Simulation summary

| Compound | Space group | Case | Functional | Remark | Surface energy [J m-2] |
|---|---|---|---|---|---|
| AgAuSn (100) | I4mm | film 5.5 angstroms in thickness | revPBE | doubtful: it includes the strain energy of another functional's geometry | 0.7 |
| AuCuSn2 | P312 | (11-20) surface, 3.7 Å film | PBEsol | - | 0.7 |
| D019 Ni3Sn (0001) | - | film 8.4 angstroms in thickness | WC | doubtful: it includes the strain energy of another functional's geometry | 1.6 |
| TiNbO4 (100) | Cmmm | film 9.9 angstroms in thickness | PBEsol | - | 1.0 |
| InBPSb | P3m1 | (11-20) surface, 7.8 Å film | r²SCAN | doubtful: it includes the strain energy of another functional's geometry | 0.5 |
| IrIn2 (010) | Fddd | film 10.0 angstroms in thickness | LDA | doubtful: it includes the strain energy of another functional's geometry | 1.2 |
| WMo2Ge4Si2 (001) | C2/m | film 12.5 angstroms in thickness | PBEsol | - | 1.7 |
| Cs2O6BrCl | Cm | (010) surface, 12.8 Å film | PBEsol | - | 0.2 |
| cubic Ag2O | Pn-3m | (111) surface, 13.6 Å film | r²SCAN | doubtful: it includes the strain energy of another functional's geometry | 0.6 |
| L12 Au3Ag (111) | Pm-3m | film 7.0 angstroms in thickness | EAM (force field) | - | 0.9 |
| GaAlSbBi | R3m | (11-20) surface, 4.5 Å film | PBEsol | doubtful: it includes the strain energy of another functional's geometry | 0.4 |
| CaBi2 | Cmcm | (001) surface, 11.3 Å film | PBEsol | - | 0.6 |